formula  case  method  shortest Zr–O bond distance to the ligand [Å]  longest bond length from Zr to the ligand's O [Å]  length of the shortest Zr–OH₂ bond [Å]  maximum Zr–O(water) bond length [Å]
neutral complex [Zr(O2)2(H2O)4] in water  distorted dodecahedral, singlet, ligand bound by 4 O; ligand, in any protonation state: peroxide  B3LYP-D4/C-PCM with no outer waters  2.053  2.061  2.331  2.357